DFT results

| Formula | System | Functional | ΔE_mix vs. isostructural 2D HfZrSnSe6 and 2D HfZrSnS6 [meV/atom] |
|---|---|---|---|
| HfSSe5SnZr | 2D sheet | PET-OMat-S (machine-learned potential) | -1.729 |
| HfZrSnSe2S4 | sheet | PET-OMat-S (machine-learned potential) | -0.609 |